Calculated properties

1. bare Ru(0001) vs. a-Al2O3 (7.2 OH/nm²), initial uptake of bis(ethylcyclopentadienyl)ruthenium after the inhibitor 3-hexyne (100 Pa; a layer with a one-molecule gap in each cell wherever it stays), under 10 Pa of precursor: transition-state theory on rev-vdW-DF2//r2SCAN+rVV10 (no better than guessing on published processes) (remark: this method missed its lab check on sticking probabilities; first steps on ideal surfaces, not a film's selectivity; one patch of a glass that a learned potential made; the slab has a lower form; this approach missed its lab check on selectivity; uptake on Ru(0001) is rough) lg of the substrate-to-substrate uptake rate ratio, Ru(0001) divided by Al2O3, T = 150 °C 11.3, lg of the substrate-to-substrate uptake rate ratio, Ru(0001) divided by Al2O3, T = 250 °C 9.2, lg of the substrate-to-substrate uptake rate ratio, Ru(0001) divided by Al2O3, T = 350 °C 7.9